{"formula": "K3InAs2", "sg": "Ibam", "case": "(121) surface", "xc": "r²SCAN+rVV10", "surface energy [J/m^2]": 0.37}
{"formula": "TiTa24W7", "sg": "Fmmm", "xc": "r2SCAN", "ρ [g/cc]": 16.86, "energy relative to competing phases [meV per atom]": 9, "atomisation energy per atom [eV per atom]": 7.90, "electronic DOS g(EF) [per eV per atom]": 0.90}
{"formula": "Cs3AuGe4", "sg": "Pmmn, no. 59", "xc": "r2SCAN", "net spin moment [μ_B/atom]": 0.00}
{"formula": "epsilon-Fe5Al8", "xc": "r2SCAN", "ρ [g/cc]": 4.82, "energy relative to competing phases [meV per atom]": 44, "atomisation energy per atom [eV per atom]": 4.22, "electronic DOS g(EF) [per eV per atom]": 0.39}
{"formula": "TiTaO4", "sg": "I4_1md, no. 109", "xc": "r2SCAN", "theoretical band gap [eV]": 0.29}
{"formula": "Sc6Ru7Al16", "sg": "Fm-3m", "case": "(100) surface", "xc": "PBEsol", "surface energy [J/m^2]": 1.97}
{"formula": "ScAl7C32N16H32Br24", "sg": "C2", "xc": "r²SCAN+D4", "net spin moment [μ_B/atom]": 0.00}
{"formula": "(010) Th2Cu2Sn surface", "sg": "Cmmm, no. 65", "xc": "r2SCAN", "surface energy [J/m^2]": 1.21}
{"formula": "scheelite-type hafnium germanate", "xc": "PBE0", "theoretical smallest direct gap [eV]": 7.16, "ρ [g/cc]": 8.46, "energy relative to competing phases [meV per atom]": -20}
{"formula": "3R-niobium(IV) selenide", "xc": "r²SCAN+rVV10", "sliding barrier ΔE_slide [meV/Å^2]": 1.61, "sliding energy barrier (higher value if there are two interlayer gaps) [meV/Å^2]": 1.61}
{"formula": "LiMgInO3", "sg": "Imm2", "xc": "HSE06", "theoretical band gap [eV]": 4.27}
{"formula": "FePd2", "sg": "P-3m1", "xc": "r2SCAN", "enthalpy of formation [eV per atom]": -0.11}